Calculated properties

| crystal | symmetry | system | theory | remark | result |
|---|---|---|---|---|---|
| Ta4CN | C2/m | neutral point defect N_{C}, 36-atom host supercell | r2SCAN | - | mean outward NN displacement Δr around the defect 0.003 angstrom; maximum displacement of a host atom from its unrelaxed position 0.007 angstrom |
| TiMo6CrN8 | P-1 | neutral point defect C_{i}, 32-atom host supercell | HSE06 | - | electronic density of states near the Fermi level (within about 0.4 eV) 0.247 states/eV per atom |
| GdFe2B2(100) | I4/mmm | 7.2 Å thick film | r2SCAN | - | electronic density of states near the Fermi level (within about 0.2 eV) 0.441 states/eV per atom; spin polarization around the Fermi energy 5.03 %; largest local spin magnetic moment μ_spin 6.992 μ_B |
| L12 CrPt3 | Pm-3m | (311) surface, 3.5 Å film | vdW-DF-cx | - | electronic density of states near the Fermi level (within about 0.2 eV) 1.196 states/eV per atom; spin polarization around the Fermi energy 44.40 %; largest local spin magnetic moment μ_spin 3.277 μ_B |
| LuO2 | C2/m | - | HSEsol | - | calculated widest gap in the density of states around E_F 5.934 eV; calculated energy gap between occupied and unoccupied states 5.934 eV |
| SrPd2In | P6_3/mmc | - | r2SCAN | - | lattice constant a 4.619 angstrom; c-axis length 10.28 angstrom |
| NbMo3S2Se6 | P-6m2 | point defect Te_{Se} (site 3 of 3), on 1 of 18 sublattice sites | rVV10 | - | energy of substitution 0.71 eV |
| TiS2 | P42/mnm | - | PBEsol | - | electronic density of states near the Fermi level (within about 0.4 eV) 0.220 states/eV per atom; single-crystal elastic constant C11 80.60 GPa; single-crystal elastic constant C12 132.9 GPa; single-crystal elastic constant C13 63.15 GPa; single-crystal elastic constant C33 149.7 GPa; single-crystal elastic constant C44 49.51 GPa |
| orthorhombic FeB4 | - | - | rev-vdW-DF2 | - | electronic density of states near the Fermi level (within about 0.4 eV) 0.358 states/eV per atom |
| Sr3Al3Ge2SbO14 | P321 | - | r2SCAN | - | calculated widest gap in the density of states around E_F 4.362 eV; calculated energy gap between occupied and unoccupied states 4.362 eV |
| FeCo2Pt | P4/mmm | neutral point defect Co_{Pt}, 32-atom host supercell | r2SCAN | - | electronic density of states near the Fermi level (within about 0.4 eV) 0.698 states/eV per atom; spin polarization around the Fermi energy -66.05 %; net spin magnetic moment per cell 59.11 μ_B; largest local spin magnetic moment μ_spin 3.192 μ_B |
| CaAu2Si2 | I4/mmm | - | HSE06 | - | calculated E_gap 0.00 eV |
| RhZn7 | Fm-3m | neutral point defect V_{Zn} (next to 2 Rh and 10 Zn), 32-atom host supercell | mBEEF | - | electronic density of states near the Fermi level (within about 0.4 eV) 0.349 states/eV per atom |
| Fe3CoB2 | Fmm2 | - | PBEsol | - | E_form -0.37 eV atom⁻¹ |
| RuTlF6(11-20) | R-3m | 7.7 Å thick film | HSE06 | - | largest local spin magnetic moment μ_spin 1.869 μ_B |
| BaSr3S4(110) | P4/mmm | 6.1 Å thick film | HSE06 | - | calculated E_gap 3.51 eV |
| Cd6STe5 | C222 | neutral point defect V_{Te} (site 1 of 3), 24-atom host supercell | evGW0@r2SCAN | - | calculated widest gap in the density of states around E_F 1.808 eV; calculated energy gap between occupied and unoccupied states 1.808 eV |
| Co8NiB2Si4 | I-42m | neutral point defect V_{Co}, 30-atom host supercell | PBEsol | - | electronic density of states near the Fermi level (within about 0.4 eV) 0.821 states/eV per atom |
| Ba2CuGe3 | Fmmm | neutral point defect V_{Ba} (next to 4 Cu and 8 Ge), 24-atom host supercell | HSE12s | - | electronic density of states near the Fermi level (within about 0.4 eV) 0.350 states/eV per atom |
| polydymite (Ni3S4) | - | - | SCAN | - | electronic density of states near the Fermi level (within about 0.4 eV) 0.568 states/eV per atom |
| Ge7Si3C4 | Cm | neutral point defect Ge_{Si} (next to 3 Ge and 1 Si), 42-atom host supercell | HSE06 | - | electronic density of states near the Fermi level (within about 0.4 eV) 0.113 states/eV per atom |
| AgMnO2(010) | C2/m | 8.6 Å thick film | TM | not the ground state | electron affinity χ 3.70 eV |
| La4Te3S(11-20) | R-3m | 10.9 Å thick film | PBEsol | - | electronic density of states near the Fermi level (within about 0.2 eV) 0.795 states/eV per atom |
| Ba4SrZn5 | P4/mmm | - | r2SCAN | - | atomic volume 32.9 Å^3/atom |
| Ta2NbGa2(100) | P4/mbm | 10.3 Å thick film | WC | - | E_vac − E_F 4.15 eV |
| Cr3AgO8 | P-1 | neutral Cr vacancy (4-fold site), 36-atom cell | r2SCAN | - | net spin magnetic moment per cell 5 μ_B; largest local spin magnetic moment μ_spin 1.543 μ_B |
| hexagonal Laves phase MgIr2(10-10) | - | 13.4 Å thick film | MACE-MPA-0 (machine-learned potential) | - | specific surface energy 1.71 J/m2 |
| SrYAgSe3 | C2/m | neutral Se vacancy (next to 2 Sr and 3 Y), 36-atom cell | HSE06 | - | mean outward NN displacement Δr around the defect 0.068 angstrom; maximum displacement of a host atom from its unrelaxed position 2.083 angstrom |
| Cd2Hg2STe3 | Pmm2 | neutral Hg vacancy (next to 4 Te), 32-atom cell, from the pure elements | HSE06 | doubtful: it includes the strain energy of another functional's geometry | formation energy E_f 2.28 eV |
| Sr2Ag2PBi | P3m1 | (11-20) surface, 9.3 Å film | PBEsol | - | electron affinity χ 3.22 eV |
| Ni4AuGa3 | P4/mmm | neutral Ga vacancy (site 3 of 3), 32-atom cell, from the pure elements | PET-OMat-S (machine-learned potential) | - | formation energy E_f 1.33 eV |
| PdBiS | P2_13 | neutral point defect Pd_{S}, 24-atom supercell, referenced to the pure elements | HSE06 | doubtful: it includes the strain energy of another functional's geometry | formation energy E_f 1.05 eV |